Simulation summary

According to r²SCAN+rVV10, triclinic BiHgN (P1̄, triclinic) has a bismuth 6s density of states at the Fermi energy per eV per bismuth atom of 0.016, a bismuth 6p density of states at the Fermi energy per eV per bismuth atom of 0.34, a mercury 5d density of states at the Fermi energy per eV per mercury atom of 0.009 and a nitrogen 2p density of states at the Fermi energy per eV per nitrogen atom of 0.008.